[HSE06 on r2SCAN geometries] amorphous Ga2O3 (a-Ga2O3), O atom (bonded to 3 Ga; 2.90 Å from the defect) at an O vacancy holding one H (charge -1; as H on metal; the missing O was bonded to 3 Ga; nearest metals Ga at 1.7 Å, Ga at 1.9 Å, Ga at 2.2 Å, Ga at 2.7 Å and Ga at 3.2 Å) (remark: such values missed their lab check; a learned potential made the glass; metals trap two of the electrons, and in HSE06 such forms are almost never as stable as charge +1): electric quadrupole coupling constant C_Q of the O-17 nucleus = 6.66 MHz
[DFT-PBEsol] Al:HfO2 (polar Pca2_1, 12.5% cation substitution, adjacent cation planes ⊥ a filled in sequence, compensating vacancies on 3.12% of O sites), shift-across path via Pbcm (O crosses the cation planes), homogeneous reversal, Hf28Al4O62 cell, zero stress (remark: the same calculation in r2SCAN+rVV10 missed its lab check; real films switch at far lower fields): intrinsic coercive field from max. dE/dP along the path, forward switching = 17.2 MV/cm, backward intrinsic coercive field (maximum-slope estimate from the switching path) = 12.8 MV/cm
[HSE06-D3(BJ)//r2SCAN+rVV10] a-SiO2 (4.1 OH/nm²), reaction O-[C4H12NSi]* + Hf(NEtMe)4 → O-Hf(NEtMe)3* + [C4H12NSi]NEtMe (Hf(NEtMe)4 = tetrakis(ethylmethylamido)hafnium) at a full inhibitor layer of bis(dimethylamino)dimethylsilane (bound by SiMe2(NMe2)2 + H* → SiC4H12N* + C2H7N; 2.1 per nm²), supercell area of 1.45 nm² (remark: not checked against measurements; one patch of a glass that a learned potential made; the separated products may be too high; the slab has a lower form): ΔEr for non-interacting reactants going to non-interacting products = -0.23 eV
[DFT-HSE06] CuAu-ordered Ga0.5Al0.5As in P-4m2, chromium on the aluminum site (CrAl), chemically ordered alloy (remark: a charge may not be stable; this method missed its lab check): minimum stable charge q_min = -2 e
[ωB97M-V//r2SCAN+rVV10] Cl-covered monoclinic HfO2(-111), 9.2 Cl atoms/nm², reaction Hf* + 4 Cl* + 2 H2(g) → Hf vacancy + HfH2Cl2(g) + 2 HCl(g) at a top Hf atom (originally bonded to 4 O and 3 Cl), cell area 1.31 nm² (remark: r2SCAN+rVV10 missed its lab check on which materials etch; includes the strain of a crowded layer; may include a rearrangement of the surface): overall reaction energy per removed atom = 5.69 eV
[r2SCAN-D4/SMD//B3LYP-D4 with 12 explicit outer waters] reaction [Co(H2O)6]²⁺ + C2H3O2⁻ ⇌ [Co(C2H3O2)(H2O)5]⁺ + H2O in aqueous solution, ligand, in any protonation state: acetate (remark: the same calculation in ωB97M-V/SMD missed its lab check; the method's mean absolute error on like measurements is 1.9 log units): log10 K_assoc at T = 25 °C = 2.8
[DFT-PBEsol] polar Pca2₁ ZrO2 containing Al on 6.25% of cation sites together with compensating O-site vacancies on 1.56% of O sites, (111) film, -1% biaxial strain, Zr30Al2O63 SQS cell, single domain, axis 1 = long axis, axis 3 ∥ P (fluorite reference) (remark: not checked against measurements; functionals disagree widely): clamped-film piezoelectric coefficient d33,f along the film normal = -13.26 pm/V
[DFT-PBEsol] Si (silicon) in Fd-3m, ordered Ga-for-Si substitution (1 per 16 Si sites), F-43m Si15Ga cell, zero net charge, [111] tensile loading, transverse and shear stresses relaxed: true stress at 1% tensile strain = 1.22 GPa, true stress at 2.5% tensile strain = 3.18 GPa, true stress at 5% tensile strain = 6.67 GPa, true stress at 7.5% tensile strain = 10.2 GPa, true stress at 10% tensile strain = 13.6 GPa, true stress at 12.5% tensile strain = 16.3 GPa
[DFT (LDA)] tetragonal (P42/nmc) Hf0.5Zr0.5O2 with Al on 6.25% of the cation sites, Y on 6.25% of the cation sites and compensating vacancies on 3.12% of the O sites, stress-free, one quasi-random Hf14Zr14Al2Y2O62 cell (remark: not checked against measurements; the tetragonal cell is distorted, and is tetragonal only on average): pseudocubic lattice parameter, shortest axis = 5.043 Å, intermediate pseudocubic lattice parameter = 5.049 Å, longest pseudocubic lattice parameter = 5.089 Å
[ωB97M-V without VV10//ωB97X-D3(BJ)] gaseous Mo(CO)3, name: tricarbonylmolybdenum (remark: not checked against measurements): mean electronic polarisability at zero frequency = 12.7 Å3
[B3LYP-D4/C-PCM with 12 explicit outer waters] [Cd(NO3)(H2O)5]⁺ cation in water, octahedral, singlet, ligand bound by 1 O; ligand, in any protonation state: nitrate: average distance between Cd and the ligand's coordinating O = 2.500 Å, mean bond length ⟨Cd–Ow⟩ = 2.347 Å, count of donated hydrogen bonds to outer-sphere water = 10, number of H-bonds accepted from outer-shell waters = 5
[PBE0-D3(BJ)//ωB97X-D3(BJ)] gas-phase ion-pair formation e⁻ + TiCl3(OEt) → TiCl2(OEt)⁺ + Cl⁻ + e⁻ (remark: not checked against measurements): 0 K thermochemical threshold energy = 8.48 eV